Calculated properties

Q: What does DFT-PBEsol give for neutral V_Ni (site 2 of 4) in Ni9SbSn2 [I4/mmm] (supercell size: 48 atoms)?
A: The average DOS within approximately ±0.4 eV of the Fermi level is 0.892 states/eV per atom.